Simulation summary

Task: estimate the r2SCAN+rVV10 result for a free-standing (100) film of 6 cation layers cut from brookite (Pbca) TiO2 (indexed on a 9.2 × 5.4 × 5.1 Å cell, with 1 × (3 O replaced by 2 N) on each face per 28 Å² cell) (remark: not checked against measurements; these methods wrongly put other TiO2 phases below rutile).
Answer: energy relative to the bulk rutile (P42/mnm) phase and free NH3 and H2O at 0 K 1158.5 meV per cation and E$_{bulk}$(parent crystal) − E$_{bulk}$(rutile, P42/mnm) -15.8 meV per cation